DFT results

Formula & Symmetry & Theory & Result \\
\hline
MnAuZn2 & Fm-3m & r2SCAN meta-GGA & largest atomic moment 4.02 μB; magnetisation 0.80 T; size of the spin polarisation at Fermi level 16 %; lead of parallel spins over the best other order 43 meV per magnetic atom \\
Li$_2$Fe$_5$S$_8$ & P1 & r2SCAN meta-GGA & lead of the lowest order, collinear or not, over parallel spins 451 meV per magnetic atom \\